DFT results

crystal	symmetry	case	functional	mean outward shift of the defect site's first shell of neighbours [Å]	largest shift of a host atom [Å]
ZnInAlO$_{4}$	R3m	neutral In antisite on the Al site (In$_{Al}$), 49-atom simulation cell	PBE	0.210	0.231